Simulation summary

PBEsol run on Fe4CoNi11 (P4/mmm, tetragonal) finished: D(E) averaged from about 0.4 eV below to about 0.4 eV above E_F = 0.838 states/eV per atom, electron spin polarization in an energy window around E_F = -55.54 %, VRH shear modulus G = 115.5 GPa, Hill-averaged Young's modulus = 296.6 GPa, stiffness matrix element C11 = 319.9 GPa, stiffness matrix element C12 = 188.7 GPa
r²SCAN run on Ag3InTiSe4 (P-43m) finished: hole eff. mass (directional harmonic avg.) = 0.629 m_0
rev-vdW-DF2 run on (001) Hf2Ta2C3 surface (C2/m, monoclinic), 15.9 Å film finished: calculated energy gap = 0.00 eV
MACE-MPA-0 (machine-learned potential) run on In3Au2SbP4 (Cm, monoclinic) finished: θ_D from elastic constants = 191.9 K